[r2SCAN] Y₃InB (Pm3̄m, no. 221): formation energy = -0.40 eV atom⁻¹